DFT-r2SCAN run on Mg₃ZnGe₄O₁₂ (space group C2) finished: average distance from Mg to its 6 nearest neighbors = 2.099 Å, average distance from Zn to its 6 nearest neighbors = 2.103 Å
DFT-HSE06 run on Ca₂Mg₂AsSe₂Cl (space group Imm2) finished: average distance from Mg to its 6 nearest neighbors = 2.859 Å